We ran ωB97M-V//ωB97X-D3(BJ) on the gas-phase ion-pair dissociation e⁻ + SiFBrI2 → SiFBrI⁺ + I⁻ + e⁻ (remark: not checked against measurements) and found that its thermochemical onset at 0 K is 7.76 eV.
We ran B2GP-PLYP-D3(BJ)//ωB97X-D3(BJ) on the gas-phase dissociative electron attachment e⁻ + InMe(NHMe) → In(NHMe)⁻ + CH3 (remark: not checked against measurements) and found that its thermochemical onset at 0 K is 0.67 eV.
We ran B2GP-PLYP-D3(BJ)//ωB97X-D3(BJ) on the gas-phase ion-pair dissociation e⁻ + C2HF5 → CF3CHF⁺ + F⁻ + e⁻ (parent molecule: pentafluoroethane) (remark: not checked against measurements) and found that its thermochemical onset at 0 K is 11.23 eV.
When the gas-phase dissociative electron attachment e⁻ + SF → S⁻ + F is calculated with ωB97M-V//ωB97X-D3(BJ) (remark: not checked against measurements), the thermochemical onset at 0 K is 1.62 eV.
When the gas-phase dissociative electron attachment e⁻ + AlCl2(dmp) → AlCl(dmp)⁻ + Cl (dmp: 3-dimethylaminopropyl) is calculated with ωB97M-V//ωB97X-D3(BJ) (remark: not checked against measurements), the thermochemical onset at 0 K is 4.68 eV.
We ran ωB97M-V//ωB97X-D3(BJ) on the gas-phase dissociative electron attachment e⁻ + Rh(OMe) → Rh + OCH3⁻ (remark: not checked against measurements; a ground state's spin is unsure; an atom's spin-orbit lowering may be too small) and found that its thermochemical onset at 0 K is 1.21 eV.
When the gas-phase dissociative electron attachment e⁻ + Zr(NHMe)(OMe)3 → Zr(OMe)3 + NHMe⁻ is calculated with r²SCAN-D4//ωB97X-D3(BJ) (remark: not checked against measurements), the thermochemical onset at 0 K is 3.38 eV.
When the gas-phase ion-pair dissociation e⁻ + CH2ClI → CH2Cl⁺ + I⁻ + e⁻ is calculated with B2GP-PLYP-D3(BJ)//ωB97X-D3(BJ) (remark: not checked against measurements), the thermochemical onset at 0 K is 7.84 eV.
We ran CCSD(T)//ωB97X-D3(BJ) on the reaction ScH2(OH)(g) + e⁻ → ScH2(g) + OH⁻(g) (remark: not checked against measurements) and found that its thermochemical onset at 0 K is 4.07 eV.
When the gas-phase dissociative electron attachment e⁻ + MnOF2 → MnF2 + O⁻ is calculated with PBE0-D3(BJ)//ωB97X-D3(BJ) (remark: not checked against measurements; the double hybrid and the other functionals disagree), the thermochemical onset at 0 K is 1.17 eV.
When Br⁺ fragment ion production via e⁻ + InHBr2 → InHBr + Br⁺ + 2e⁻ in the gas phase is calculated with CCSD(T)//ωB97X-D3(BJ) (remark: not checked against measurements), the thermochemical onset at 0 K is 15.07 eV.
When the gas-phase dissociative ionization e⁻ + Rh(acac)(CO) → Rh(CO)⁺ + acac + 2 e⁻ (acac: acetylacetonato) is calculated with r²SCAN-D4//ωB97X-D3(BJ) (remark: not checked against measurements), the thermochemical onset at 0 K is 11.63 eV.
We ran ωB97M-V//ωB97X-D3(BJ) on the gas-phase dissociative ionization e⁻ + GaMe2Et → GaMeEt + CH3⁺ + 2 e⁻ (remark: not checked against measurements) and found that its thermochemical onset at 0 K is 12.95 eV.
We ran r²SCAN-D4//ωB97X-D3(BJ) on the gas-phase dissociative electron attachment e⁻ + ZnMe(OSiMe3) → Zn(OSiMe3) + CH3⁻ (remark: not checked against measurements) and found that its thermochemical onset at 0 K is 3.20 eV.
We ran PBE0-D3(BJ)//ωB97X-D3(BJ) on the electron-attachment-induced cleavage of vapor-phase WOBr4 into neutral WBr4 and the atomic oxygen anion (remark: not checked against measurements) and found that its thermochemical onset at 0 K is 4.38 eV.
We ran r²SCAN-D4//ωB97X-D3(BJ) on the gas-phase dissociative ionization e⁻ + Si(nBu)F2 → SiF2 + nBu⁺ (rearranged) + 2 e⁻ (remark: not checked against measurements) and found that its thermochemical onset at 0 K is 8.87 eV.